First-principles data

Compound; Symmetry; Functional; G-modulus [GPa]; Young's modulus E [GPa]
MnCo5; No. 65; DFT (r2SCAN); 59; 159
α-NbPt3; -; DFT-PBEsol; 98; 265